Relaxed structures from a DFT study of Te on As's site next to a vacancy of As in GaAs (F-43m)

They can include metastable forms and reference structures, such as a clean host or a free molecule. Learned potentials proposed many of the starting structures, and made any amorphous part.

A periodic cell (As106Ga108Te, charge +2), relaxed in HSE06:
215
Lattice="0 0 -17.0037 17.0042 0 0 0 -17.0043 0" pbc="T T T"
Ga 5.672 -11.293 -16.996
Ga 5.674 -5.665 -16.997
Ga 8.422 -8.496 -16.927
As 1.411 -15.606 -15.603
As 7.087 -15.587 -15.592
As 12.738 -15.577 -15.59
As 4.281 -12.781 -15.609
As 15.575 -12.753 -15.597
As 9.898 -12.734 -15.582
As 1.385 -9.874 -15.633
As 12.741 -9.912 -15.599
As 4.226 -7.066 -15.572
As 9.905 -7.086 -15.579
As 15.586 -7.077 -15.597
As 12.747 -4.255 -15.59
As 1.394 -4.208 -15.619
As 7.081 -4.244 -15.587
As 4.253 -1.42 -15.596
As 9.918 -1.417 -15.589
As 15.57 -1.413 -15.595
As 6.936 -9.875 -15.442
Ga 2.581 -11.564 -14.435
Ga 5.653 -14.22 -14.158
Ga 11.324 -14.157 -14.174
Ga 16.969 -14.214 -14.211
Ga 8.492 -11.293 -14.178
Ga 14.147 -11.334 -14.193
Ga 0.003 -8.465 -14.165
Ga 11.336 -8.495 -14.174
Ga 8.49 -5.667 -14.179
Ga 14.171 -5.664 -14.175
Ga 2.796 -5.612 -14.214
Ga 5.664 -2.832 -14.169
Ga 11.331 -2.84 -14.173
Ga 16.987 -2.824 -14.177
Ga 2.822 -0.024 -14.186
Ga 8.503 -0.005 -14.173
Ga 14.151 -0.002 -14.181
Ga 5.441 -8.469 -13.952
As 4.252 -15.63 -12.755
As 9.931 -15.598 -12.76
As 15.576 -15.598 -12.753
As 7.113 -12.789 -12.787
As 12.751 -12.749 -12.759
As 9.925 -9.915 -12.754
As 15.563 -9.899 -12.79
As 1.487 -7.101 -12.781
As 12.751 -7.08 -12.759
As 4.255 -4.254 -12.761
As 9.91 -4.256 -12.753
As 15.609 -4.273 -12.758
As 1.412 -1.422 -12.758
As 7.091 -1.42 -12.758
As 12.757 -1.43 -12.755
As 1.401 -12.801 -12.745
As 7.062 -7.067 -12.733
Ga 3.439 -8.443 -11.954
Ga 16.903 -11.394 -11.423
Ga 8.525 -8.474 -11.365
Ga 2.847 -2.833 -11.352
Ga 2.845 -14.232 -11.349
Ga 8.537 -14.206 -11.315
Ga 14.159 -14.174 -11.345
Ga 11.339 -11.336 -11.339
Ga 14.154 -8.501 -11.34
Ga 0.051 -5.683 -11.345
Ga 11.337 -5.664 -11.339
Ga 5.709 -5.61 -11.302
Ga 8.521 -2.818 -11.337
Ga 14.185 -2.849 -11.343
Ga 5.683 -0.025 -11.326
Ga 11.352 -0.007 -11.334
Ga 17.002 -0.011 -11.343
Ga 5.949 -11.592 -11.068
Te 1.606 -9.831 -10.112
As 4.275 -7.102 -10.001
As 1.414 -15.598 -9.919
As 7.1 -15.608 -9.915
As 12.759 -15.587 -9.919
As 4.24 -12.809 -9.898
As 9.93 -12.756 -9.918
As 15.576 -12.761 -9.912
As 7.128 -9.875 -9.891
As 12.747 -9.915 -9.922
As 9.919 -7.076 -9.918
As 15.582 -7.067 -9.949
As 1.427 -4.243 -9.932
As 7.114 -4.208 -9.899
As 12.754 -4.248 -9.926
As 4.253 -1.423 -9.917
As 9.934 -1.411 -9.916
As 15.589 -1.422 -9.924
Ga 2.839 -5.687 -8.559
Ga 0.003 -14.179 -8.507
Ga 5.707 -14.22 -8.464
Ga 11.345 -14.177 -8.494
Ga 8.537 -11.354 -8.472
Ga 14.157 -11.329 -8.506
Ga 5.655 -8.467 -8.511
Ga 11.335 -8.495 -8.504
Ga 16.954 -8.407 -8.456
Ga 8.509 -5.656 -8.498
Ga 14.166 -5.657 -8.505
Ga 0.002 -2.836 -8.507
Ga 5.673 -2.824 -8.488
Ga 11.343 -2.834 -8.499
Ga 2.84 -0.011 -8.502
Ga 8.52 -0.013 -8.487
Ga 14.174 -0.005 -8.505
Ga 2.916 -11.395 -8.404
As 4.249 -15.601 -7.074
As 9.924 -15.585 -7.078
As 15.589 -15.587 -7.09
As 1.408 -12.763 -7.076
As 7.093 -12.755 -7.075
As 12.755 -12.749 -7.083
As 4.283 -9.901 -7.065
As 9.929 -9.911 -7.076
As 15.596 -9.926 -7.097
As 1.442 -7.068 -7.084
As 7.089 -7.08 -7.091
As 12.755 -7.083 -7.09
As 4.253 -4.275 -7.113
As 9.926 -4.249 -7.08
As 15.589 -4.25 -7.091
As 1.419 -1.422 -7.09
As 7.09 -1.413 -7.071
As 12.757 -1.415 -7.086
Ga 2.842 -14.176 -5.659
Ga 8.513 -14.174 -5.653
Ga 14.17 -14.173 -5.67
Ga 0.002 -11.329 -5.658
Ga 11.338 -11.337 -5.659
Ga 2.834 -8.501 -5.656
Ga 8.5 -8.498 -5.667
Ga 14.165 -8.496 -5.667
Ga -0.001 -5.657 -5.667
Ga 5.67 -5.666 -5.672
Ga 11.339 -5.667 -5.664
Ga 2.839 -2.849 -5.686
Ga 8.507 -2.837 -5.659
Ga 14.17 -2.833 -5.671
Ga 0.001 -0.004 -5.674
Ga 11.34 -0.003 -5.664
Ga 5.688 -11.336 -5.648
Ga 5.678 -0.003 -5.649
As 1.415 -15.587 -4.258
As 12.752 -15.584 -4.252
As 4.254 -12.749 -4.251
As 15.582 -12.749 -4.256
As 4.252 -7.08 -4.254
As 9.915 -7.084 -4.25
As 15.587 -7.082 -4.258
As 1.42 -4.248 -4.256
As 12.752 -4.248 -4.254
As 4.252 -1.431 -4.258
As 15.585 -1.414 -4.258
As 7.085 -15.577 -4.238
As 9.917 -12.745 -4.24
As 1.416 -9.915 -4.248
As 7.093 -9.913 -4.243
As 12.739 -9.911 -4.242
As 7.084 -4.257 -4.249
As 9.919 -1.414 -4.248
Ga 2.831 -0.006 -2.851
Ga 5.67 -14.157 -2.824
Ga 11.333 -14.171 -2.834
Ga 16.995 -14.176 -2.844
Ga 2.834 -11.336 -2.84
Ga 8.502 -11.328 -2.819
Ga 14.158 -11.337 -2.84
Ga 5.669 -8.496 -2.837
Ga 11.307 -8.5 -2.809
Ga 17.001 -8.494 -2.838
Ga 2.834 -5.663 -2.838
Ga 8.501 -5.672 -2.828
Ga 14.163 -5.666 -2.84
Ga 5.669 -2.841 -2.832
Ga 11.334 -2.834 -2.835
Ga 16.999 -2.833 -2.844
Ga 8.503 0.001 -2.831
Ga 14.165 -0.002 -2.84
As 4.256 -15.595 -1.429
As 9.913 -15.581 -1.414
As 15.578 -15.585 -1.425
As 1.413 -12.755 -1.43
As 7.077 -12.733 -1.399
As 12.74 -12.745 -1.418
As 4.248 -9.915 -1.426
As 9.867 -9.903 -1.37
As 15.574 -9.91 -1.432
As 1.41 -7.075 -1.423
As 7.073 -7.087 -1.407
As 12.746 -7.083 -1.418
As 4.248 -4.256 -1.414
As 9.916 -4.251 -1.418
As 15.578 -4.247 -1.429
As 1.412 -1.411 -1.435
As 7.084 -1.418 -1.42
As 12.747 -1.413 -1.42
Ga 11.33 -17.003 -0.003
Ga 2.811 -14.2 -0.032
Ga 8.499 -14.16 0
Ga 14.154 -14.173 -0.012
Ga 16.972 -11.352 -0.038
Ga 11.318 -11.328 -0.004
Ga 2.856 -8.473 -0.028
Ga 14.164 -8.497 -0.003
Ga 11.327 -5.671 -0.002
Ga 16.997 -5.654 -0.011
Ga 2.833 -2.819 -0.022
Ga 8.502 -2.833 -0.003
Ga 14.159 -2.836 -0.007
Ga 5.669 -0.005 -0.003
Ga 16.988 -0.011 -0.019

A periodic cell (As106Ga108Te, charge +1, net moment 1 μB), relaxed in HSE06:
215
Lattice="0 0 -17.0037 17.0042 0 0 0 -17.0043 0" pbc="T T T"
Ga 2.886 -14.159 -17.002
Ga 8.53 -14.19 -16.988
Ga 14.175 -14.161 -17.002
Ga 17.001 -11.295 -16.992
Ga 8.546 -8.471 -16.959
Ga 14.162 -8.496 -16.998
Ga 5.696 -5.679 -16.968
Ga 11.344 -5.659 -16.999
Ga 16.989 -5.655 -16.983
Ga 2.842 -2.824 -16.991
Ga 8.507 -2.836 -16.998
Ga 14.178 -2.825 -17.002
Ga 5.68 -0.007 -16.997
Ga 11.346 -0.003 -17.001
As 4.305 -12.632 -15.71
As 1.507 -9.879 -15.686
As 1.438 -15.563 -15.596
As 7.092 -15.585 -15.588
As 12.762 -15.584 -15.587
As 9.933 -12.756 -15.582
As 15.599 -12.741 -15.591
As 7.128 -9.9 -15.564
As 12.757 -9.92 -15.583
As 4.261 -7.1 -15.598
As 9.956 -7.066 -15.557
As 15.585 -7.084 -15.585
As 1.421 -4.247 -15.585
As 7.096 -4.239 -15.572
As 12.762 -4.241 -15.586
As 4.257 -1.41 -15.578
As 9.923 -1.414 -15.585
As 15.6 -1.406 -15.59
Ga 2.845 -16.987 -14.172
Ga 14.18 -16.999 -14.17
Ga 0.014 -14.158 -14.175
Ga 11.347 -14.171 -14.164
Ga 5.679 -14.105 -14.235
Ga 2.859 -11.311 -14.223
Ga 8.523 -11.347 -14.156
Ga 14.178 -11.332 -14.169
Ga 0.045 -8.497 -14.217
Ga 5.683 -8.498 -14.167
Ga 11.354 -8.503 -14.154
Ga 2.831 -5.677 -14.177
Ga 8.514 -5.659 -14.159
Ga 14.171 -5.663 -14.164
Ga 0.006 -2.826 -14.169
Ga 5.673 -2.828 -14.16
Ga 11.341 -2.829 -14.166
Ga 8.506 0.001 -14.163
As 15.599 -15.578 -12.761
As 4.268 -15.543 -12.796
As 1.445 -12.73 -12.789
As 7.089 -12.748 -12.756
As 12.761 -12.748 -12.75
As 4.259 -9.917 -12.764
As 15.615 -9.909 -12.78
As 1.422 -7.088 -12.758
As 7.094 -7.08 -12.751
As 4.254 -4.256 -12.76
As 15.591 -4.244 -12.755
As 1.426 -1.405 -12.759
As 12.76 -1.411 -12.754
As 9.923 -15.584 -12.75
As 9.929 -9.917 -12.746
As 12.763 -7.082 -12.743
As 9.927 -4.244 -12.742
As 7.088 -1.411 -12.745
Ga 5.671 -16.973 -11.356
Ga 2.844 -14.158 -11.362
Ga 0.017 -11.33 -11.36
Ga 0.005 -16.999 -11.342
Ga 8.503 -14.169 -11.335
Ga 14.178 -14.168 -11.34
Ga 5.672 -11.33 -11.342
Ga 11.34 -11.336 -11.329
Ga 2.841 -8.506 -11.346
Ga 8.505 -8.503 -11.335
Ga 14.182 -8.504 -11.34
Ga 0 -5.668 -11.343
Ga 5.675 -5.666 -11.339
Ga 11.34 -5.668 -11.328
Ga 2.838 -2.831 -11.345
Ga 8.506 -2.831 -11.327
Ga 14.172 -2.831 -11.336
Ga 11.34 0.001 -11.335
As 1.426 -15.574 -9.938
As 7.085 -15.58 -9.912
As 12.757 -15.583 -9.923
As 4.258 -12.755 -9.93
As 9.915 -12.748 -9.915
As 15.6 -12.744 -9.936
As 1.423 -9.918 -9.925
As 7.087 -9.92 -9.918
As 12.746 -9.912 -9.911
As 4.254 -7.086 -9.927
As 9.92 -7.089 -9.915
As 15.586 -7.082 -9.921
As 7.087 -4.255 -9.913
As 1.417 -4.247 -9.928
As 12.755 -4.248 -9.916
As 4.257 -1.403 -9.936
As 9.923 -1.415 -9.915
As 15.59 -1.412 -9.924
Ga 2.833 -16.997 -8.518
Ga 0 -14.171 -8.518
Ga 5.671 -14.158 -8.497
Ga 11.335 -14.171 -8.507
Ga 2.837 -11.348 -8.521
Ga 8.5 -11.334 -8.491
Ga 14.171 -11.339 -8.519
Ga 5.666 -8.501 -8.511
Ga 11.308 -8.508 -8.474
Ga 17 -8.506 -8.518
Ga 2.837 -5.668 -8.522
Ga 8.508 -5.676 -8.498
Ga 14.162 -5.672 -8.5
Ga 5.671 -2.825 -8.512
Ga 11.335 -2.836 -8.498
Ga 17.001 -2.834 -8.509
Ga 8.503 -0.002 -8.502
Ga 14.168 -0.001 -8.507
As 4.258 -15.59 -7.09
As 9.92 -15.589 -7.087
As 15.587 -15.584 -7.096
As 1.418 -12.754 -7.092
As 7.082 -12.744 -7.067
As 12.754 -12.749 -7.097
As 4.267 -9.947 -7.099
As 15.576 -9.912 -7.097
As 1.401 -7.069 -7.103
As 7.093 -7.111 -7.077
As 12.74 -7.087 -7.08
As 9.916 -4.256 -7.079
As 4.236 -4.244 -7.093
As 15.58 -4.249 -7.089
As 1.416 -1.409 -7.099
As 7.086 -1.422 -7.082
As 12.752 -1.417 -7.086
As 9.868 -9.913 -7.034
Ga 2.781 -8.56 -5.763
Ga 2.817 -14.193 -5.684
Ga 8.512 -14.169 -5.669
Ga 14.159 -14.178 -5.681
Ga 16.963 -11.363 -5.699
Ga 11.338 -11.335 -5.677
Ga 14.158 -8.504 -5.668
Ga 11.319 -5.679 -5.658
Ga 16.991 -5.662 -5.668
Ga 5.734 -5.609 -5.725
Ga 2.836 -2.811 -5.676
Ga 8.507 -2.836 -5.661
Ga 14.159 -2.839 -5.667
Ga 5.675 -0.001 -5.668
Ga 11.334 -0.004 -5.668
Ga 16.994 -0.003 -5.679
Ga 5.703 -11.305 -5.629
Ga 8.42 -8.529 -5.558
As 1.413 -15.598 -4.253
As 7.094 -15.59 -4.256
As 12.752 -15.591 -4.254
As 4.289 -12.781 -4.258
As 9.943 -12.762 -4.263
As 15.571 -12.76 -4.255
As 1.364 -9.89 -4.274
As 12.747 -9.919 -4.251
As 15.573 -7.077 -4.259
As 1.398 -4.217 -4.274
As 4.255 -1.414 -4.251
As 15.577 -1.415 -4.256
As 9.906 -7.107 -4.231
As 7.091 -4.253 -4.226
As 12.739 -4.258 -4.248
As 9.92 -1.421 -4.247
As 6.956 -9.905 -4.065
Te 4.338 -7.236 -4.081
Ga 2.602 -11.558 -3.062
Ga 16.978 -14.195 -2.853
Ga 8.521 -11.354 -2.865
Ga 5.695 -14.2 -2.804
Ga 11.344 -14.175 -2.832
Ga 14.158 -11.337 -2.836
Ga 11.331 -8.517 -2.814
Ga 16.967 -8.472 -2.815
Ga 8.443 -5.753 -2.816
Ga 14.16 -5.664 -2.829
Ga 2.745 -5.569 -2.77
Ga 11.308 -2.863 -2.826
Ga 5.66 -2.831 -2.824
Ga 16.991 -2.818 -2.83
Ga 2.833 -0.007 -2.833
Ga 8.506 -0.003 -2.83
Ga 14.156 -0.011 -2.837
Ga 5.521 -9.156 -1.974
As 4.257 -15.603 -1.416
As 9.932 -15.596 -1.419
As 15.578 -15.596 -1.412
As 1.391 -12.772 -1.384
As 7.14 -12.783 -1.434
As 12.754 -12.753 -1.414
As 9.909 -9.926 -1.406
As 15.573 -9.915 -1.42
As 7.014 -7.187 -1.364
As 1.399 -7.073 -1.414
As 12.749 -7.084 -1.415
As 9.876 -4.294 -1.414
As 4.266 -4.247 -1.386
As 15.586 -4.248 -1.419
As 1.42 -1.418 -1.414
As 7.09 -1.421 -1.415
As 12.741 -1.435 -1.418
Ga 5.779 -11.196 -0.156
Ga 2.986 -8.505 -0.182
Ga 0.017 -16.993 0.001
Ga 11.338 -11.332 0.001
